Calculated properties

According to OFR2, IrP$_{2}$PdZr$_{4}$ [#6] has an electronic density of states near the Fermi level (within about 0.2 eV) of 0.608 states/eV per atom. At the HSE06 level, Co$_{5}$Mo [#65] (in the unit cell of FeCo$_{5}$) shows a total magnetic moment per atom of 1.67 μB per atom. According to rVV10, CSe2 [Pa-3] (at 0.5 GPa) has a mean atomic volume of 27.7 Å^3/atom. According to r2SCAN, Al2Si2O7 [P21/c] has a mean Al-site bond distance (CN = 6) of 2.035 angstrom.